Simulation summary

Task: estimate the r²SCAN result for SrPtMg₂Si [I4mm].
Answer: ρλ product along [001] 10.56 10⁻¹⁶ Ω m²

Q: What does r²SCAN give for YTiHfIr2 [I-4m2] (on the lattice of YTiNbIr2)?
A: The ρλ product along [001] is 13.95 10⁻¹⁶ Ω m².

Task: estimate the r²SCAN result for NbVW [P4/nmm].
Answer: ρλ product along [001] 12.82 10⁻¹⁶ Ω m²

Task: estimate the PBEsol result for IrSn₂ [I4/mcm] (on the lattice of CoSn2).
Answer: ρλ product along [001] 20.79 10⁻¹⁶ Ω m²

Task: estimate the r²SCAN result for PdNiSn [P4/nmm].
Answer: ρλ product along [001] 30.27 10⁻¹⁶ Ω m²

Task: estimate the PBEsol result for Mg₃Cu₂In [P4/mmm] (on the lattice of Mg3Pd2In).
Answer: ρλ product along [001] 11.14 10⁻¹⁶ Ω m²

Q: What does r²SCAN give for K₂SrIn [P4/mmm]?
A: The ρλ product along [001] is 23.04 10⁻¹⁶ Ω m².

Task: estimate the r²SCAN result for Ir₂PdGa₃ [P4/mmm].
Answer: ρλ product along [001] 11.52 10⁻¹⁶ Ω m²

Task: estimate the r²SCAN result for Pd₂Cu₃In [P6̄2m].
Answer: ρλ product along [001] 8.123 10⁻¹⁶ Ω m²

Q: What does OFR2 give for TiVB₄ [P6/mmm] (1 + 1 superlattice)?
A: The ρλ product along [001] is 10.40 10⁻¹⁶ Ω m².

Q: What does r²SCAN give for Ti₂W₃ [R3̄m]?
A: The ρλ product along [001] is 7.783 10⁻¹⁶ Ω m².

Task: estimate the PBEsol result for SrRuIrGa₂ [I4̄m2].
Answer: ρλ product along [001] 39.36 10⁻¹⁶ Ω m²

Q: What does r²SCAN give for BaPd₃Ga₂ [P6/mmm]?
A: The ρλ product along [001] is 9.381 10⁻¹⁶ Ω m².

Task: estimate the PBEsol result for D022 VNi₃.
Answer: ρλ product along [001] 11.23 10⁻¹⁶ Ω m²

Q: What does PBEsol give for BaPtSn3 [I4mm] (on the lattice of BaPtGe3)?
A: The ρλ product along [001] is 21.62 10⁻¹⁶ Ω m².

Task: estimate the PBEsol result for ScTa₂Ru₃ [P4/mmm] (on the lattice of LaTa2Ru3).
Answer: ρλ product along [001] 7.935 10⁻¹⁶ Ω m²

Task: estimate the r²SCAN result for IrNiSb [P4/nmm].
Answer: ρλ product along [001] 42.42 10⁻¹⁶ Ω m²

Q: What does PBEsol give for Ti4ZrRh [P4/mmm] (on the lattice of Hf4ZrRh) (remark: doubtful)?
A: The ρλ product along [001] is 31.69 10⁻¹⁶ Ω m².

Q: What does r²SCAN give for TiHf₂CN₂ [I4mm] (on the lattice of TiNb2CN2)?
A: The ρλ product along [001] is 14.15 10⁻¹⁶ Ω m².

Q: What does PBEsol give for LaCaSi₄ [I4̄m2] (on the lattice of SrCaSi4)?
A: The ρλ product along [001] is 24.16 10⁻¹⁶ Ω m².

Q: What does PBEsol give for Ba₃InO [Pm3̄m] (+2% biaxial strain in the (001) plane)?
A: The ρλ product along [001] is 16.51 10⁻¹⁶ Ω m², the total energy per atom referenced to zero strain is 4.281 meV atom⁻¹ and the mean biaxial stress (tension positive) is 1.015 GPa.

Task: estimate the PBEsol result for CoPtGe2Si2 [R-3m] (on the lattice of CoNiGe2Si2).
Answer: ρλ product along [001] 18.75 10⁻¹⁶ Ω m²

Task: estimate the PBEsol result for SrNi2B2N [I4/mmm] (remark: doubtful: two programs disagree under PBEsol).
Answer: ρλ product along [001] 11.97 10⁻¹⁶ Ω m²

Task: estimate the r²SCAN result for Ag₃AuInSn [P3m1] (on the lattice of Pd3AuInSn).
Answer: ρλ product along [001] 12.02 10⁻¹⁶ Ω m²